Computed values

At the r2SCAN+rVV10 level, HgSbAs (R3m) shows a volume per atom of 28.7 A^3/atom.